Simulation summary

[DFT (PBEsol)] W₃Cr in Immm: volume = 14.7 A^3/atom
[r2SCAN meta-GGA] Cu₄Pd₆ZnMg in P3̄m1, 1/1 superlattice: volume = 13.7 A^3/atom
[r2SCAN meta-GGA] FeVTa₂ in P4/mmm (remark: doubtful): volume = 15.0 A^3/atom
[PET-OMAD-S (machine-learned potential)] RhLaBC in P4/nmm: volume = 14.3 A^3/atom